First-principles data

amorphous C80H20 at 2.310 g/cm³ by r2SCAN+rVV10 (remark: a learned potential made the glass; this method failed its lab check; its conductivities tend to be low) -> AF thermal conductivity at room temperature 1.54 W m⁻¹ K⁻¹, α(300 K) 0.839 mm²/s
non-crystalline La0.73Hf0.27O1.49N0.1 by r2SCAN+rVV10 (remark: a learned potential made the glass; this method failed its lab check; its conductivities tend to be low) -> AF thermal conductivity at room temperature 0.741 W m⁻¹ K⁻¹, α(300 K) 0.344 mm²/s
non-crystalline Hf0.93Al0.07O1.17N0.53 by r2SCAN+rVV10 (remark: a learned potential made the glass; this method failed its lab check; its conductivities tend to be low) -> AF thermal conductivity at room temperature 0.836 W m⁻¹ K⁻¹, α(300 K) 0.332 mm²/s
amorphous Ti67Ge33 oxide by r2SCAN+rVV10 (remark: a learned potential made the glass; this method failed its lab check; its conductivities tend to be low) -> AF thermal conductivity at room temperature 0.898 W m⁻¹ K⁻¹, α(300 K) 0.385 mm²/s
amorphous Hf oxynitride with 50% N by r2SCAN+rVV10 (remark: a learned potential made the glass; this method failed its lab check; its conductivities tend to be low) -> AF thermal conductivity at room temperature 0.826 W m⁻¹ K⁻¹, α(300 K) 0.338 mm²/s
non-crystalline TiO2-GeO2-HfO2-La2O3 (32.1 mol% GeO2, 26.9 mol% HfO2 and 3.6 mol% La2O3, balance TiO2) by r2SCAN+rVV10 (remark: a learned potential made the glass; this method failed its lab check; its conductivities tend to be low) -> AF thermal conductivity at room temperature 0.774 W m⁻¹ K⁻¹, α(300 K) 0.325 mm²/s
non-crystalline Al0.55Si0.45O0.83N0.6 by r2SCAN+rVV10 (remark: a learned potential made the glass; this method failed its lab check; its conductivities tend to be low) -> AF thermal conductivity at room temperature 1.33 W m⁻¹ K⁻¹, α(300 K) 0.600 mm²/s
non-crystalline SiO2-CaO-P2O5-TiO2 (16.5 mol% CaO, 6.2 mol% TiO2 and 3.1 mol% P2O5, balance SiO2) by r2SCAN+rVV10 (remark: a learned potential made the glass; this method failed its lab check; its conductivities tend to be low) -> AF thermal conductivity at room temperature 0.825 W m⁻¹ K⁻¹, α(300 K) 0.454 mm²/s
non-crystalline Se44Te26As17Sb13 by r2SCAN+rVV10 (remark: a learned potential made the glass; this method failed its lab check; its conductivities tend to be low) -> AF thermal conductivity at room temperature 0.149 W m⁻¹ K⁻¹, α(300 K) 0.117 mm²/s
non-crystalline Si0.89Zr0.11ON0.67 by r2SCAN+rVV10 (remark: a learned potential made the glass; this method failed its lab check; its conductivities tend to be low) -> AF thermal conductivity at room temperature 0.979 W m⁻¹ K⁻¹, α(300 K) 0.505 mm²/s
non-crystalline SnO2-Ga2O3-Al2O3 (13.9 mol% Ga2O3 and 12.7 mol% Al2O3, balance SnO2) by r2SCAN+rVV10 (remark: a learned potential made the glass; this method failed its lab check; its conductivities tend to be low) -> AF thermal conductivity at room temperature 0.848 W m⁻¹ K⁻¹, α(300 K) 0.339 mm²/s
amorphous Sn57In20Si14Zn9 oxide by r2SCAN+rVV10 (remark: a learned potential made the glass; this method failed its lab check; its conductivities tend to be low) -> AF thermal conductivity at room temperature 0.726 W m⁻¹ K⁻¹, α(300 K) 0.305 mm²/s